r2SCAN meta-GGA predicts that WBa<sub>3</sub>As<sub>4</sub> [#114] has an E<sub>form</sub> of -0.9 eV per atom.
r2SCAN meta-GGA predicts that BaZrWN4 [C2/m] has an E<sub>form</sub> of -1.3 eV per atom.
r2SCAN meta-GGA predicts that Ba3Zn2O5 [Pbcn] has an E<sub>form</sub> of -2.3 eV per atom.
r2SCAN meta-GGA gives TaSc<sub>2</sub>CuN<sub>4</sub> [#14] an E<sub>form</sub> of -1.5 eV per atom.
r2SCAN+rVV10 gives VBiSiO<sub>6</sub> [#7] an E<sub>form</sub> of -2.4 eV per atom.
r2SCAN+rVV10 gives HgCuSbSe<sub>3</sub> [#198] an E<sub>form</sub> of -0.1 eV per atom.
r2SCAN+rVV10 predicts that BeSi<sub>2</sub>Sb<sub>2</sub> [#5] has an E<sub>form</sub> of 0.0 eV per atom.
r2SCAN+rVV10 predicts that LaCu2Sb2 [P4/nmm] (no spin) has an E<sub>form</sub> of -0.6 eV per atom.
r2SCAN meta-GGA gives Ru<sub>2</sub>TiO<sub>6</sub> [#65] an E<sub>form</sub> of -1.9 eV per atom.
r2SCAN+U+rVV10 gives GaCo<sub>2</sub>BiO<sub>5</sub> [#2] an E<sub>form</sub> of -1.5 eV per atom.
r2SCAN meta-GGA gives Al<sub>3</sub>Rh<sub>2</sub>Fe [#123] an E<sub>form</sub> of -0.8 eV per atom.
r2SCAN+U+rVV10 predicts that RuCrF<sub>8</sub> [#2] has an E<sub>form</sub> of -2.3 eV per atom.